| Compound | Symmetry | Theory | Absolute deviation of the functional's formation energy E_f from the RPA value [eV per atom] |
|---|---|---|---|
| GaZn2CuS4 | I-4 | derived from our DFT code (r2SCAN) and from the RPA on formation and cohesion (on r2SCAN's orbitals) | 0.04 |
| Pd7Ge | Fm-3m | derived from our DFT code (r2SCAN) and from the RPA on formation and cohesion (on r2SCAN's orbitals) | 0.02 |
| Ni4ScP2 | P4_2/mnm | derived from VASP (r2SCAN) and from the RPA on formation and cohesion (on r2SCAN's orbitals) | 0.09 |
| half-Heusler IrTiSb | - | derived from VASP (r2SCAN) and from the RPA on formation and cohesion (on r2SCAN's orbitals) | 0.09 |